{"formula": "Fe15Pd(210) surface", "sg": "Pm-3m, no. 221", "xc": "DFT (r2SCAN)", "surface energy γ [J/m^2]": 2.46}
{"formula": "Sc3Se5", "sg": "P-1", "xc": "r2SCAN+rVV10", "calculated energy gap [eV]": 0.87}
{"formula": "Ni3GeS5", "sg": "P21", "xc": "r2SCAN+rVV10", "maximum local magnetic moment [μ_B]": 1.35, "net magnetization [T]": 0.00, "FM stabilisation energy against the most favourable competing order [meV per magnetic atom]": -47}
{"formula": "FeNiPd2As2", "sg": "P-4m2", "xc": "DFT (r2SCAN)", "shear modulus μ [GPa]": 29, "elastic modulus [GPa]": 81}
{"formula": "Ge2ON2", "sg": "P-1, no. 2", "xc": "hybrid DFT (HSE06)", "calculated energy gap [eV]": 3.08}
{"formula": "Ti7Mn8Sn5", "sg": "I4/m", "case": "double counting: fixed, bands: r2scan, kelvin: 600", "xc": "r2SCAN+DMFT at 600 K with a fixed double counting, paramagnetic", "charge gap of the paramagnetic DMFT solution [eV]": 0.0, "instantaneous on-site magnetic moment m_inst (DMFT) [μ_B]": 2.66}
{"formula": "Zn2Ti3O8", "sg": "P3, no. 143", "xc": "DFT (r2SCAN)", "atomic volume [Å3/atom]": 13.8}
{"formula": "LaMnHfO5", "sg": "Pc, no. 7", "xc": "r2SCAN+U", "ΔE_f [eV/atom]": -3.29}